First-principles data

formula & symmetry & case & method & remark & energy per atom referenced to the Pa-3 structure [meV per atom] \\
\hline
copper bromide (CuBr) & P6₃mc, hexagonal & - & DFT-LDA & doubtful: it includes the strain energy of another functional's geometry & -26.13 \\
cubic GaP & - & - & DFT (PBE) & - & -164.0 \\
PtBi₂ intermetallic & P-3m1, trigonal & started as C2/m & PET-MAD-S 1.6 (machine-learned potential) & - & 58.92 \\